Task: estimate the DFT (PBE) result for Cd(Ca) in CaPd₅ in P6/mmm (1 of 6 replaced) (remark: doubtful: it includes the strain energy of another functional's geometry).
Answer: substitution energy 2.3 eV

Q: What does MACE-MPA-0 (machine-learned potential) give for ordered AlP₀.₂₅Sb₀.₂₅As₀.₅ in I4̄?
A: The shear modulus (Hill average) is 35.24 GPa, the Young's modulus (Hill average) is 91.74 GPa, the highest zone-centre vibration of the computed cell is 369.9 cm⁻¹, the energy of mixing from Al4PAs3 and Al4PSb3 in the I-42m structure is 16.92 meV/atom, the Poisson's ratio (Hill average) is 0.301 and the Vickers hardness (empirical estimate) is 5.322 GPa.